DFT results

[PBE+U] La2PbZrO6 (R-3, rhombohedral): me* = 1.85 m_0